| formula | case | method | remark | result |
|---|---|---|---|---|
| F at an interstitial site in amorphous In-Zn oxide (In:Zn = 2:1 at. ratio) | fluoride site in the -1 state, F–cation distances 2.04 Å (Zn), 2.21 Å (In), 2.54 Å (In), EF at the CB edge, vs. ½F₂ | DFT (r2SCAN) | a learned potential made the glass; not checked against measurements; one site in one model | E^f (q = -1) -2.52 eV |
| CCCHCHCCHO adsorbed on Mo(111) | - | r²SCAN+rVV10//rev-vdW-DF2 | the same calculation in rev-vdW-DF2 missed its lab check | E_form (ref. CH₄(g), H₂O(g), H₂(g)) 5.13 eV |
| V_O in a-In₂O₃ | mean over 13 sites with 3 In around the O site, Fermi level at the conduction band minimum, against ½O2 | hybrid DFT (HSE06) | a learned potential made the glass; not checked against measurements | E^f (q = +2) 1.81 eV |
| Ru(CH₂)/Ru(0001) | - | r²SCAN+rVV10//rev-vdW-DF2 | the same calculation in rev-vdW-DF2 missed its lab check | formation energy with Ru(s), CH₄(g) and H₂(g) as reference states 1.95 eV |